Computed values

[HSE06] O-deficient site (V_O) with 2 F added, close to the a-HfO2/a-InGaZnO4 interface, distance from interface 1 into the amorphous InGaZnO4: 0.8 Å (remark: one site in one model; a nearby site is lower; a lower state of another sort isn't counted; includes a wider rearrangement of the stack; a lower structure may be missing; not checked against measurements): Eb (positive = bound) vs. 2 isolated interstitial F atoms 5.0 Å into a-InGaZnO4, EF at the VBM of a-InGaZnO4 = 1.70 eV, interstitial-F binding energy (positive if bound) relative to 2 separate F_i 5.0 Å into amorphous InGaZnO4, Fermi energy at the a-InGaZnO4 gap center = 1.70 eV, dissociation energy into 2 separate interstitial F atoms 5.0 Å into amorphous InGaZnO4 (positive if bound), Fermi level at the conduction band minimum of amorphous InGaZnO4 = 1.70 eV